1. niobium tungsten chromium nitride Nb2WCrN2 (space group P4mm), (110) facet, 8.7 Å film: DFT (PBEsol) (remark: doubtful: it includes the strain energy of another functional's geometry) surface formation energy 2.41 J/m²
2. titanium iridium silicide TiIrSi2 (space group P21/m), (010) facet, 8.0 Å film: DFT (PBE) electronic DOS in a window of about ±0.2 eV centered on the Fermi energy 0.624 states/eV per atom
3. löllingite (iron diarsenide), neutral Fe on the As site, 24-atom cell, As-rich: DFT (PBE) defect formation energy 3.26 eV
4. AlGa3P3As (space group Amm2): DFT (PBEsol) static k value 12.7
5. MgZnSSe (space group P3m1), (11-20) surface, 6.1 Å film: SCAN E_vac − E_CBM 3.17 eV
6. r-boron nitride, 2D slab, 4 layers: r2SCAN+rVV10 cleaving energy 0.42 J/m²
7. Sb6SSe4Te4 (space group Cm), sheet, 1 layer: r2SCAN+D3(BJ) (remark: doubtful) orientationally averaged effective hole mass (harmonic average) 0.265 m₀
8. hafnium germanate (HfGeO4) (space group Cmmm), (010) facet, 10.0 Å film: DFT (PBE) E_vac − E_CBM 6.08 eV
9. ordered Hg0.5Zn0.5Se (space group R3m): SevenNet-l3i5 (machine-learned potential) ΔH_f -0.43 eV per atom
10. Ti5Nb intermetallic (space group P6/mmm), neutral Nb on the Ti site (11-fold site), 36-atom cell, Ti-rich: PET-MAD-S 1.6 (machine-learned potential) defect formation energy 0.15 eV
11. RuCoCuAl3 intermetallic (space group Amm2): DFT (PBE) ΔH_f -0.50 eV per atom
12. vanadium tantalum carbide VTaC2 (space group P4/mmm): DFT (PBE) (remark: without LO-TO splitting) highest optical phonon frequency at Γ 676 cm⁻¹
13. Cd2HgZnSe4 (space group P1), Ag substituting for Hg, 1 in 4: DFT (PBE) substitution energy E_sub 0.80 eV
14. bismuth antimonide (BiSb), (11-20) thin film, about 9 Å thick, with Sn for the outermost Sb: DFT (PBE) electronic DOS in a window of about ±0.2 eV centered on the Fermi energy 0.469 states/eV per atom
15. ordered MoTe1.5S0.5 (space group Cm): rev-vdW-DF2 lattice parameter a 28.35 Å, unit-cell edge length b 3.439 Å, length of lattice vector c 5.940 Å, density ρ 7.100 g/cm³, nearest-neighbor distance averaged over all atoms 2.572 Å, cell angle beta (conventional cell) 101.4 °
16. Ge3Mo2Nb2Si5 (space group Amm2): optB88-vdW electronic DOS in a window of about ±0.4 eV centered on the Fermi energy 0.302 states/eV per atom
17. yttrium hexaboride (YB6) (space group Pm-3m), neutral C at an interstitial site, 28-atom cell: r2SCAN meta-GGA electronic DOS in a window of about ±0.4 eV centered on the Fermi energy 0.095 states/eV per atom
18. Y4SeSTe4 (space group Imm2), (100) surface, 8.9 Å film: r2SCAN meta-GGA (remark: doubtful: it includes the strain energy of another functional's geometry) surface formation energy 0.66 J/m²
19. LaSn2Pb (space group P4/mmm): rev-vdW-DF2 ΔH_f -0.51 eV per atom
20. GaAl3N4 (space group P-43m), neutral Al vacancy, 32-atom cell, from the pure elements: PET-OMat-S (machine-learned potential) defect formation energy 9.28 eV
21. Al2InGaTe2Se2 (space group C2): r2SCAN meta-GGA (remark: doubtful: it includes the strain energy of another functional's geometry) mixing enthalpy with respect to C2 In3GaTe2Se2 and C2 Al3GaTe2Se2 -77.61 meV atom⁻¹
22. magnesium hafnate (MgHfO3) (space group R3c), neutral O vacancy, 40-atom cell, from the pure elements: DFT (PBEsol) (remark: doubtful) defect formation energy 6.94 eV
23. indium monoiodide (InI) (space group Cmcm): r2SCAN+rVV10+SOC ΔH_f -0.71 eV per atom; vs experimental value: formation enthalpy = -116.3 kJ/mol (298 K)
24. AlAs3BIn (space group P3m1), Hg substituting for In, 1 in 4: rev-vdW-DF2 electronic DOS in a window of about ±0.4 eV centered on the Fermi energy 0.110 states/eV per atom
25. A15 trimolybdenum silicide, As substituting for Si, 1 in 8: r2SCAN meta-GGA lattice parameter a 4.897 Å, average distance from the impurity site to the 12 nearest atoms 2.757 Å, relative variation of the volume per atom 0.393 %
26. BInP2 (space group R3m), (11-20) facet, 5.4 Å film: DFT (PBEsol) ionization potential (IP) 4.29 eV
27. AlInP2 (space group P-4m2): PBE+D4 volume per atom 22.7 Å^3/atom
28. aluminum trifluoride (AlF3) (space group Pm-3m): DFT (PBEsol) calculated max. energy gap near E_F 7.558 eV, calculated energy of the lowest unoccupied state relative to the highest occupied state 7.558 eV; vs experimental value: AlF3 (R-3c): band gap = 11.0 eV (approximate value)
29. Na2HCl (space group C2/m), O substituting for Cl, under +0.5% of biaxial strain in the (10-10) plane ({211} on the underlying cubic axes), 1 in 9: DFT (PBE) substitution energy E_sub 2.34 eV
30. MnP-type palladium monogermanide, (001) facet, 12.4 Å film: DFT (PBEsol) electronic DOS in a window of about ±0.2 eV centered on the Fermi energy 0.434 states/eV per atom
31. rocksalt rubidium bromide, (001) facet, 17.0 Å film: DFT-LDA ionization potential (IP) 5.75 eV
32. ordered NbAs0.75P0.25 (space group Cm), (010) facet, 8.5 Å film: DFT (PBEsol) surface formation energy 2.66 J/m²